[DFT (PBE)] In2Ga3As5 [R3m], -1% biaxial strain in the (0001) plane: relative change in the (0001) interplanar spacing = 0.495 %
[PBE+D3(BJ)] Bi2SbTe3 [P3m1], +1% biaxial strain in the (0001) plane: relative change in the (0001) interplanar spacing = -1.093 %